Calculated properties

revPBE0 run on LiIBr2 [#194], +2% [1-100] uniaxial strain finished: computed smallest direct gap = 2.567 eV